formula; symmetry; system; method; energy relative to the unstrained cell [meV/atom]; mean in-plane stress, positive in tension [GPa]
CuGeSiP3; Cm; -1.5% isotropic strain within the (100) plane; PET-OMat-S (machine-learned potential); 4.785; -2.696